{"formula": "Ge1 O6 Si2", "sg": "#5", "case": "+0.8% uniaxial strain along [001]", "xc": "PBEsol", "remark": "doubtful", "hole mass (harmonic mean over directions) [m_e]": 3.485}
{"formula": "As4 In3 Tl1", "sg": "#156", "xc": "PBEsol", "volume [Å³ per atom]": 29}
{"formula": "PbCdS2", "sg": "P3m1", "case": "at 3 GPa", "xc": "PBE", "theoretical band gap [eV]": 1.1}
{"formula": "Fe3Co4PtNi4", "sg": "Pmm2", "xc": "EAM (force field)", "shear modulus (Hill average) [GPa]": 57.01, "Young's modulus (Hill average) [GPa]": 153.7, "Poisson's ratio (Hill average)": 0.348, "longitudinal speed of sound in a polycrystal [km/s]": 4.899, "transverse speed of sound in a polycrystal [km/s]": 2.368, "elastic Debye temperature [K]": 352.7}